Simulation summary

formula & space group & case & functional & remark & result \\
\hline
barium orthostannate & Pbam, #55 & on the lattice of Ba2PtO4 & r²SCAN+rVV10 & - & computed electronic band gap 2.75 eV \\
ZrTa2Ge2Si4 & C222 & - & PBEsol & - & mean atomic volume 15.3 Å³/atom \\
Ta$_2$NbRu & P4/mmm, #123 & -1.5% biaxial strain in the (100) plane & PBEsol & - & lowest ω$_{opt}$(Γ) (< 0 if imaginary) 125.1 1/cm \\
BeMg3O4 & I-42m & - & r²SCAN+D3(BJ) & doubtful & harmonic average of the effective mass of holes over crystal directions 1.163 mₑ \\
YNiB$_2$ & Amm2, #38 & at 2 GPa & r2SCAN & - & first-shell Y bond distance (max.) 3.124 angstrom; relative volume change -1.473 % \\
ZrNb$_2$WP$_4$ & Pmm2, #25 & - & PET-OMat-S (machine-learned potential) & - & incompressibility 172 GPa \\
Mg3ZnGe2O8 & P-3m1 & on the lattice of Mg3ZnSi2O8 & r²SCAN+rVV10 & - & computed minimum direct energy gap 4.069 eV \\
EuPd2Pt2Ag & Imm2 & - & SevenNet-0 (machine-learned potential) & - & lowest ω$_{opt}$(Γ) (< 0 if imaginary) 42.19 1/cm \\
Zn2ZrO4 & Imma & - & r2SCAN & doubtful: two programs disagree under PBEsol & Tr(κ$_L$)/3 at 300 K 4.957 W/(m K); mean κ$_{lat}$ of the monoisotopic crystal at T = 300 K 5.003 W/(m K) \\
LaCuAl2Ga & I4mm & -3% biaxial strain in the (001) plane & PBEsol & - & lowest ω$_{opt}$(Γ) (< 0 if imaginary) 113.7 1/cm \\
KNaZn$_2$P$_2$ & P4mm, #99 & - & r2SCAN & doubtful & static dielectric constant ε$_0$ 14.9 \\
K$_2$CdThTe$_4$ & P2/m, #10 & - & PBEsol & doubtful & relative permittivity ε$_r$ (electronic contribution, averaged over directions) 7.513; directionally averaged long-wavelength refractive index 2.741 \\
Ta2Os & P-3m1 & - & HSE06 & - & lowest ω$_{opt}$(Γ) (< 0 if imaginary) 147.8 1/cm \\
HfZrGe$_2$As$_2$ & P4mm, #99 & - & PBEsol & - & lowest ω$_{opt}$(Γ) (< 0 if imaginary) 86.10 1/cm \\
Ba$_2$Zn$_2$As$_2$O & I4/mmm, #139 & - & r2SCAN & - & single-crystal elastic constant C33 52.37 GPa; single-crystal elastic constant C44 11.08 GPa; ν (Hill average) 0.282; v$_L$ (polycrystal) 3.432 km/s; speed of sound (shear waves, polycrystal) 1.890 km/s; Debye temperature Θ$_D$ from the average sound velocity 219.3 K \\
SnTi3C2Ge2 & Pmm2 & - & HSE06 & - & computed electronic band gap 0.00 eV \\